Computed values

Crystal, Symmetry, Case, Method, Remark, Result
"2H-MoTe₂:Br (P63/mmc, [Br] = 4.1×10²⁰ cm⁻³, 1.56% of Te sites)", -, "no SOC, bulk layered, periodic neutral dopants at the undoped r2SCAN+rVV10 lattice constants, 3m site", LAK on r2SCAN+rVV10 geometries, "the same calculation in HSE06 missed its lab check; another form is close in energy, and other methods may prefer it", theoretical Δ(EC − EV) of the pristine host with the same density n of jellium-compensated electrons 0.001 eV
bare Mo(110), -, "band of the antisymmetric deformation of CH3 bonded to Al (mixed with the antisymmetric deformation of CH3 bonded to Al and Mo; 2 modes per cell) at the reacting site after the step AlMe3 → AlMe2* + Me*, 1.1 nm² cell", DFT (PBEsol), not checked against measurements; the product may have lower forms, infrared band strength per cell for out-of-plane polarisation 2.7 km/mol
amorphous In-Ga oxide (In:Ga = 1:2), -, "H atom (neighbours Ga at 1.79 Å (which has 3 O), In at 1.94 Å (5 O); nearest O at 2.59 and 2.61 Å) at an O vacancy holding one H (charge -1; as H on metal; the missing O was bonded to 2 Ga; nearest metals Ga at 1.4 Å, Ga at 1.7 Å, Ga at 2.6 Å, In at 2.9 Å and In at 3.5 Å)", LAK on r2SCAN geometries, "such values missed their lab check, which had only other elements; a learned potential made the glass; metals trap two of the electrons, and in HSE06 such forms are almost never as stable as charge +1", ²H quadrupole coupling C_Q (eQV_zz/h) 0.048 MHz; asymmetry parameter of the nuclear quadrupole interaction 0.45
amorphous In-Ga-Zn oxide (In:Ga:Zn = 1:4:1), -, "Ga atom (bonded to 4 O; 3.77 Å from the defect) at an O vacancy (charge 0; the missing O was bonded to 1 In, 2 Ga and 1 Zn; nearest metals Ga at 1.5 Å, Zn at 1.7 Å, Ga at 2.3 Å, In at 2.3 Å and Ga at 3.5 Å)", DFT (r2SCAN), such values missed their lab check; a learned potential made the glass, ⁷¹Ga C_Q -15.6 MHz; asymmetry parameter of the nuclear quadrupole interaction 0.50
"hydroxylated α-cristobalite SiO₂(101) (4.9 OH/nm², single silanols)", -, "etch step (*O)SiF3 + HCl(g) + H2O(g) → *OH + H2O(g) + SiClF3(g) (HCl breaking the last Si-O back bond, with H2O as the proton's relay; once the site has reacted with 2 HF), A_cell = 1.63 nm²", rev-vdW-DF2//r2SCAN+rVV10, r2SCAN+rVV10 missed its lab check on barriers; a higher saddle may lie on the way; the saddle covers only a later part of the step; the saddle covers only part of the step; the saddle may be that of another motion, activation energy of the reverse reaction starting from the adsorbed products 0.33 eV
monoclinic hafnium dioxide, No. 14, "complex formed by Hf-site Sn and Hf-site Si, charge +1, spin 1/2, about C1 symmetry, nucleus: Hf with 7 O at 2.02 to 2.31 Å, 2.14 Å from the atom with the most spin", PBEsol on HSE06 geometries, -, ∫(ρ↑ − ρ↓) dV over the atom's Voronoi cell -0.004 electrons
wurtzite aluminum nitride, No. 186, "complex formed by a vacancy on the Al sublattice and Al-site Sc, μ_tot(q = -2) = 1 μB, μ_tot(q = -3) = 0 μB, q = -2 in a metastable atomic configuration", DD-r2SCAN, -, mass-weighted structural difference ΔQ = (Σ mi ΔR_i²)^½ between charge states -2 and -3 1.61 amu^½ Å; peak atomic displacement for the -2/-3 charge-state pair 0.20 angstrom
amorphous gallium zinc oxide with an atomic Ga:Zn ratio of 5:1, -, "O atom (bonded to 2 Ga and 1 Zn; 2.90 Å from the defect) at an O vacancy (charge +2; the missing O was bonded to 3 Ga; nearest metals Ga at 1.9 Å, Ga at 2.6 Å, Ga at 2.8 Å, Ga at 3.0 Å and Ga at 3.0 Å)", DFT (r2SCAN), "such values missed their lab check; a learned potential made the glass; includes a lasting rearrangement of the glass; the sign means little, as η is near 1", nuclear quadrupole coupling constant C_Q of ¹⁷O 5.23 MHz; asymmetry parameter of the nuclear quadrupole interaction 0.96
a-InGaZnO (In:Ga:Zn = 3:1:1), -, "O atom (bonded to 2 In and 1 Ga; 2.44 Å from the defect) at interstitial H (charge +1; as a hydroxyl; nearest metals Zn at 2.4 Å, In at 2.6 Å, In at 2.7 Å, In at 2.8 Å and In at 3.4 Å)", DFT (r2SCAN), such values missed their lab check; a learned potential made the glass, nuclear quadrupole coupling constant C_Q of ¹⁷O 5.41 MHz; asymmetry parameter of the nuclear quadrupole interaction 0.73
substitutional Hf on the Si site near the interface of orthorhombic Hf₀.₅Zr₀.₅O₂(100) on amorphous SiO₂, -, "within a-SiO₂, 2.1 Å beyond interface 2, first shell of 4 O", TASK, one site in one model; shallow levels aren't counted; includes a wider rearrangement of the stack; a more oxidized form may be more stable; its depth differs with its charge, thermodynamically stable charge state at EF = E_VBM of orthorhombic Hf₀.₅Zr₀.₅O₂ 4 e; stable charge state with the Fermi level at the CBM of orthorhombic Hf₀.₅Zr₀.₅O₂ 0.00 e
"the aqueous cleavage of the Si-H bond of SiH-H on an edge of a ten-atom cage cut from silicon and capped with H, as on a (100) face (a cluster model of silicon) by OH⁻ with N(CH3)4⁺", -, "3 further explicit waters, etchant at 1 mol/L, its parts already together, associative path", LC-ωPBE-D3(BJ)/SMD//B3LYP-D4, "this method missed its lab check; B3LYP-D4 and ωB97M-V disagree, so the saddle may be misplaced", largest free energy barrier at 25 °C measured from the reactants or any preceding minimum 57.4 kJ mol⁻¹; log10 of the Eyring rate constant per bond (s⁻¹) at 25 °C and 1 M preassociated etchant 2.7
beta-gallia, -, "complex formed by Ga-site Zr and Ga-site Zn, charge +1, spin 1/2, on the Ga site with 4 O at a mean 1.84 Å and the Ga site with 6 O at a mean 2.00 Å, about C1 symmetry, nucleus: Ga with 4 O at 1.83 to 1.87 Å, 3.19 Å from the atom with the most spin", DD-PBE0 on HSE06 geometries, the isotropic part lacks core polarization, ⁶⁹Ga isotropic hyperfine coupling -28.4 MHz; dipolar hyperfine coupling T(⁶⁹Ga) (A∥ = A_iso + 2T) 0.59 MHz
wet-etch step in which aqueous H₂O₂ breaks the Zr-O bond of the ZrO₂ cluster model Zr(OH)₂F-OZr(OH)₃ while keeping its own O-O bond, -, "3 added explicit waters, c(etchant) = 1 mol/L, via initial addition of the new group to the metal", r2SCAN-D4/SMD//B3LYP-D4, "this method missed its lab check; the change with temperature is unreliable; the metal has fewer neighbors than in many solids, so may react far more easily than its film; the metal may hold too few waters; ωB97M-V's barriers on metals are below measured ones; forms with a further bridge, which can be much lower, were left out", "log10 k (Eyring, per bond, k in s⁻¹, 80 °C, 1 M etchant) 5.5"
the reaction Hf(CH3O)(MeCp)2(CH3)(NH3)* → Hf(CH3O)(MeCp)2(CH3)* + NH3* on Hf/N-terminated HfN(100), -, -, optB88-vdW//rev-vdW-DF2, "the same calculation in rev-vdW-DF2 missed its lab check; the barrier may be far too high, as the path may not begin at the reactant's lowest pose; only an estimate, as no saddle converged", barrier height from the adsorbed reactant to the transition state 1.18 eV
"hydroxylated α-Al2O3(0001), with 15.3 bridging OH per nm²", -, "band of the symmetric C-H stretch of CH3 bonded to C (mixed with the antisymmetric C-H stretch of CH2 bonded to two C; one mode per cell) at the reacting site after the step O-H* + Ru(EtCp)2 → O-Ru(EtCp)* + EtCpH, 1.4 nm² cell", rev-vdW-DF2, such values missed their lab check in r2SCAN+rVV10; the product may have lower forms, ν̃_harm 2931 cm⁻¹
clean Ge(001)-2×1, -, "band of the Ge-H stretch of GeH bonded to three Ge (one mode per cell) at the reacting site after the step GeH4(g) → GeH3* + H* (at the two atoms of one dimer (bare Ge and bare Ge)), 2.6 nm² cell", DFT (PBEsol), the product may have lower forms, ν̃_harm 1977 cm⁻¹
adsorbed SiH₂Cl₂ on the Si-terminated (110) surface of Mo₃Si at a preadsorbed Si coverage of 8.9 atoms nm⁻², -, slab cell with a surface area of 1.35 nm², optB88-vdW//rev-vdW-DF2, the same calculation in rev-vdW-DF2 missed its lab check on clean surfaces, "adsorption energy, with more negative values meaning stronger binding -0.55 eV"
rutile TiO2, P42/mnm, "Co on Ti's site, charge +1, spin 1, about C1 symmetry, nucleus: O with 3 Ti at 1.93 to 1.99 Å, 2.83 Å from the atom with the most spin, mean of 2 alike", hybrid DFT (HSE06), this charge is never the stable one, isotropic ¹⁷O HFCC -1.60 MHz; electron–nuclear dipolar coupling constant T for ¹⁷O (A∥ = A_iso + 2T) -1.43 MHz; electric quadrupole interaction constant eQV_zz/h of O-17 1.73 MHz; nuclear quadrupole coupling asymmetry η 0.87; ∫(ρ↑ − ρ↓) dV over the atom's Voronoi cell 0.014 electrons; p-orbital spin population in the atom's PAW sphere 0.013 electrons
β-silicon carbide, -, "vacancy on the C sublattice, spin-polarized, total moment 1 μB at charge state +1 and 0 μB at charge state 0", HISS + one-dimensional multiphonon theory with HSE06 coupling, "a lower electronic state was found; such values missed their lab check badly, and real capture can be far faster", "direct NMP hole capture cross section, 300 K, charge state 0 1.8e-20 cm²"
amorphous In-Ga-Zn oxide (In:Ga:Zn = 1:3:6), -, "O atom (bonded to 2 Ga and 1 Zn; 2.57 Å from the defect) at an O vacancy holding one H (charge +1; as H on metal; the missing O was bonded to 1 Ga and 3 Zn; nearest metals Zn at 1.7 Å, Zn at 2.1 Å, Ga at 2.7 Å, Zn at 2.7 Å and Ga at 3.5 Å)", DFT (r2SCAN), such values missed their lab check; a learned potential made the glass, nuclear quadrupole coupling constant C_Q of ¹⁷O 5.90 MHz; asymmetry parameter of the nuclear quadrupole interaction 0.29
cubic W (tungsten), No. 229, "ruthenium atoms randomly occupying tungsten lattice sites, mean over directions with stationary atoms, 3.0 defects for every 100 sites of the host lattice", r2SCAN + Kubo-Greenwood on PBEsol geometries, -, ρ0 11.4 uOhm cm; residual resistivity per unit defect concentration 3.8 μΩ cm per % of sites
Na interstitial in a-NbN, -, "relaxed from the largest voids, site-averaged", RPBE on r2SCAN geometries, "the same calculation in r2SCAN missed its lab check; a learned potential made the glass; an estimate, as the glass settled further at some sites; the glass settled further at some sites; single hops understate the barrier to diffusion", "transition-state solution energy for the easiest hop, relative to bulk sodium 2.86 eV"
H₃PO₄-induced splitting of Ge(OH)₃-OGe(OH)₃ (GeO₂ model cluster) at its Ge–O bond under aqueous conditions, -, "with 4 extra explicit water molecules and 1 M etchant, via an associative route", PBE0-D3(BJ)/SMD//B3LYP-D4, this method missed its lab check, "Gibbs energy change ΔG for forming the prereaction complex from the separated reactants at 25 °C -1.6 kJ mol⁻¹; Gibbs energy of activation Δ‡G for TS1 measured from the isolated reactants (formation of the Ge-O bond, 25 °C) 28.1 kJ mol⁻¹; relative Gibbs energy of intermediate 1 (adduct, 25 °C, separated reactants = 0) 16.4 kJ mol⁻¹; relative Gibbs energy of TS2 (hydrogen transfer, 25 °C, separated reactants as zero) 23.0 kJ mol⁻¹; Gibbs energy ΔG of the 2nd intermediate (addition complex) relative to the infinitely separated reactants at 25 °C 22.3 kJ mol⁻¹; G(TS3, Ge-O breaking) − ΣG(isolated reactants) at 25 °C 26.2 kJ mol⁻¹"
zinc-blende gallium(III) arsenide, -, "complex formed by the H interstitial and Ga-site Sn, charge +1, spin 1/2, about C3v symmetry, nucleus: Ga with 4 As at 2.44 to 2.48 Å and 1 H at 2.74 Å, 4.1 Å from the atom with the most spin, mean of 3 alike", DD-PBE0 on HSE06 geometries, this charge is never the stable one; the isotropic part lacks core polarization, ⁶⁹Ga isotropic hyperfine coupling 61.3 MHz; dipolar hyperfine coupling T(⁶⁹Ga) (A∥ = A_iso + 2T) 2.65 MHz
cubic NiAl (nickel monoaluminide), No. 221, "substitutional Co on the Al sublattice at an anti-phase boundary on (112), fault vector 1/2[111̄]", DFT (r2SCAN), -, "Bader charge of Co at the site nearest the fault plane -0.51 e; distance between cobalt and its closest atom, for Co on the site nearest the fault plane 2.454 angstrom; QTAIM charge of Co at a site remote from the fault 0.14 e; dNN(Co) far from the fault 2.48 angstrom; relaxation volume at a bulk-like site far from the fault plane -1.1 Å^3"
uncovered Al(111) surface, -, "reaction TaCl5 → TaCl4* + Cl* (dissociative adsorption), in-plane supercell area 1.10 nm²", r2SCAN+rVV10, not checked against measurements, "adsorption energy before reaction (negative if bound) -1.30 eV; reaction energy from separated reactants to product -1.63 eV; best-site reaction energy, separated reactants to product (best of the sites found) -1.85 eV"
"GaSb:C (F-43m, N_C = 5.5×10²⁰ cm⁻³, 3.12% of Sb sites)", -, "non-SOC calculation, ordered array of charge-neutral dopants, undoped r2SCAN+rVV10 cell parameters", LAK on r2SCAN geometries, not checked against measurements, hole–dopant scattering potential (rms matrix element × cell volume) for states 0.52 Å⁻¹ apart and 0.30 eV from the band edge 97 eV Å³
pristine TiN(100), -, "ordered monolayer of the phosphonic acid C12H24F3O3P (R-PO(OH)2 → RPO3H* + ½ H2, R = 12,12,12-trifluorododecyl), molecular coverage 3.2 nm⁻², 2 per periodic cell", r2SCAN+rVV10 on rev-vdW-DF2 geometries, not checked against measurements, "per-molecule reaction energy ΔEr (from the uncoated surface and gaseous reactant, ΔEr < 0 favorable) -4.31 eV; WF of the uncoated surface 2.79 eV"
CH₃CH₂I(ads) → C₂H₅(ads) + I(ads) on Rh(111) at a CO precoverage of 9.9 nm⁻², -, slab cell with a surface area of 1.01 nm², harmonic transition-state theory on RPBE//rev-vdW-DF2, -, "log10 of the reverse rate coefficient in s⁻¹ per surface site at 300 °C, for unit coverages of the reacting species 6.5"
clean InAs(001)-β2(2×4), -, "reaction Zn(C2H5)2(g) → ZnC2H5* + C2H5* (dissociative adsorption) at the two atoms of one dimer (bare As and bare As), top dimer, 2.96 nm² surface cell", HSE06-D3(BJ)//r2SCAN+rVV10, not checked against measurements, adsorption energy before reaction (negative if bound) -0.85 eV; reaction energy from separated reactants to product -1.71 eV
second transition state in the aqueous cleavage of the Si-Si bond of SiHF2-SiH3 (a cluster model of silicon) by acid hydrolysis with H3O⁺, -, "3 further explicit waters, etchant at 1 mol/L, associative path; at this point: Si-Si breaks and H transfer", ωB97M-V/SMD//B3LYP-D4, -, Wiberg bond index of the Si–Si bond to the leaving group 0.37; IAO net charge q(Si) of the central atom 1.65 e; IAO partial charge of the leaving silicon atom -0.13 e
bixbyite indium sesquioxide, -, "complex formed by In-site Zr and In-site Mg, charge +1, spin 1/2, on the In site with 6 O at a mean 2.18 Å and the In site with 6 O at a mean 2.19 Å, about C1 symmetry, nucleus: O with 1 Mg at 2.19 Å and 2 In at 2.19 to 2.29 Å, with the most spin", r2SCAN on HSE06 geometries, in a test radical the isotropic part was over 25% off the all-electron value, isotropic ¹⁷O HFCC -80.6 MHz; electron–nuclear dipolar coupling constant T for ¹⁷O (A∥ = A_iso + 2T) -100 MHz